{"compound": "Sr19V12O49", "space_group": "P3", "system": "no spin", "method": "r2SCAN", "E_form [eV atom⁻¹]": -3.08}